First-principles data

At the r²SCAN level, a Zn atom (neighbours O at 1.90, 2.01 and 2.06 Å; nearest metal Ga at 2.78 Å; 1.9 Å from the defect) at an O vacancy (charge +1; the missing O was bonded to 1 In and 3 Zn; nearest metals In at 1.6 Å, Zn at 1.9 Å, Zn at 2.3 Å, Zn at 2.4 Å and Ga at 3.6 Å) in InGaZnO4 quenched into the amorphous state at 270 K ps⁻¹ (remark: not checked against measurements; a learned potential made the glass; the isotropic part lacks core polarization; this form is never the stable one in HSE06) shows an isotropic value of the ⁶⁷Zn hyperfine A tensor of 140 MHz, a ⁶⁷Zn HFC tensor principal value of least magnitude of 132 MHz, a zinc-67 principal hyperfine parameter A of intermediate magnitude of 135 MHz and a principal value of A(⁶⁷Zn) with the largest magnitude of 153 MHz.